Calculated properties

FeNi6Zn2 (space group P-62m); r2SCAN meta-GGA; iron electric field gradient (V_zz) -0.51 ×10²¹ V/m²; asymmetry parameter η of the Fe EFG tensor 0.00; zinc electric field gradient (V_zz) 4.78 ×10²¹ V/m²; asymmetry parameter η of the Zn EFG tensor 0.00; Zn quadrupolar coupling constant C_Q (absolute value) 14.1 MHz; position of the highest-frequency peak in the zinc NQR spectrum 4.23 MHz
ZnVO(AsO4) (space group Pnma); r2SCAN meta-GGA; zinc electric field gradient (V_zz) -9.11 ×10²¹ V/m²; asymmetry parameter η of the Zn EFG tensor 0.01; Zn quadrupolar coupling constant C_Q (absolute value) 26.9 MHz; position of the highest-frequency peak in the zinc NQR spectrum 8.06 MHz; vanadium electric field gradient (V_zz) 8.68 ×10²¹ V/m²; asymmetry parameter η of the V EFG tensor 0.19
LiBa2CoH6 (space group P-3m1); r2SCAN meta-GGA; lithium electric field gradient (V_zz) -0.183 ×10²¹ V/m²; asymmetry parameter η of the Li EFG tensor 0.01; Li quadrupolar coupling constant C_Q (absolute value) 0.177 MHz; position of the highest-frequency peak in the lithium NQR spectrum 0.088 MHz; barium electric field gradient (V_zz) 6.87 ×10²¹ V/m²; asymmetry parameter η of the Ba EFG tensor 0.04
Y3MgC (space group Pm-3m); r2SCAN meta-GGA; yttrium electric field gradient (V_zz) -21.5 ×10²¹ V/m²; asymmetry parameter η of the Y EFG tensor 0.00; magnesium electric field gradient (V_zz) 0.00 ×10²¹ V/m²; carbon electric field gradient (V_zz) 0.00 ×10²¹ V/m²
ZrVO4 (space group C2/m); r²SCAN+U; zirconium electric field gradient (V_zz) -4.72 ×10²¹ V/m²; asymmetry parameter η of the Zr EFG tensor 0.43; Zr quadrupolar coupling constant C_Q (absolute value) 20.1 MHz; position of the highest-frequency peak in the zirconium NQR spectrum 5.83 MHz; vanadium electric field gradient (V_zz) 5.54 ×10²¹ V/m²; asymmetry parameter η of the V EFG tensor 0.51
CsCd4As3 (space group P4/mmm); r²SCAN+rVV10; cesium electric field gradient (V_zz) -0.21 ×10²¹ V/m²; asymmetry parameter η of the Cs EFG tensor 0.00; Cs quadrupolar coupling constant C_Q (absolute value) 0.017 MHz; position of the highest-frequency peak in the cesium NQR spectrum 0.004 MHz; cadmium electric field gradient (V_zz) -9.19 ×10²¹ V/m²; asymmetry parameter η of the Cd EFG tensor 0.54
KAgYCl5 (space group C2/c); r²SCAN+rVV10; potassium electric field gradient (V_zz) -2.00 ×10²¹ V/m²; asymmetry parameter η of the K EFG tensor 0.46; K quadrupolar coupling constant C_Q (absolute value) 2.91 MHz; position of the highest-frequency peak in the potassium NQR spectrum 1.51 MHz; silver electric field gradient (V_zz) 4.41 ×10²¹ V/m²; asymmetry parameter η of the Ag EFG tensor 0.78
Ba3CaGe2 (space group Ibam); r2SCAN meta-GGA; calcium electric field gradient (V_zz) -0.69 ×10²¹ V/m²; asymmetry parameter η of the Ca EFG tensor 0.08; Ca quadrupolar coupling constant C_Q (absolute value) 0.681 MHz; position of the highest-frequency peak in the calcium NQR spectrum 0.146 MHz; germanium electric field gradient (V_zz) 2.08 ×10²¹ V/m²; asymmetry parameter η of the Ge EFG tensor 0.47
Ti2AgSn (space group P4/mmm); r2SCAN meta-GGA; tin electric field gradient (V_zz) -12.2 ×10²¹ V/m²; asymmetry parameter η of the Sn EFG tensor 0.00
Y2InN (space group Cmcm); r2SCAN meta-GGA; indium electric field gradient (V_zz) 9.87 ×10²¹ V/m²; asymmetry parameter η of the In EFG tensor 0.37; In quadrupolar coupling constant C_Q (absolute value) 184 MHz; position of the highest-frequency peak in the indium NQR spectrum 30.4 MHz; nitrogen electric field gradient (V_zz) -0.97 ×10²¹ V/m²; asymmetry parameter η of the N EFG tensor 0.12
YNi2RuB (space group P4/mmm); r2SCAN meta-GGA; ruthenium electric field gradient (V_zz) -8.21 ×10²¹ V/m²; asymmetry parameter η of the Ru EFG tensor 0.00; Ru quadrupolar coupling constant C_Q (absolute value) 91.3 MHz; position of the highest-frequency peak in the ruthenium NQR spectrum 27.4 MHz; boron electric field gradient (V_zz) -0.26 ×10²¹ V/m²; asymmetry parameter η of the B EFG tensor 0.00
Ba3SrRu2O9 (space group P-3m1); r2SCAN meta-GGA; strontium electric field gradient (V_zz) -4.75 ×10²¹ V/m²; asymmetry parameter η of the Sr EFG tensor 0.00; Sr quadrupolar coupling constant C_Q (absolute value) 35.1 MHz; position of the highest-frequency peak in the strontium NQR spectrum 5.84 MHz; ruthenium electric field gradient (V_zz) -0.92 ×10²¹ V/m²; asymmetry parameter η of the Ru EFG tensor 0.00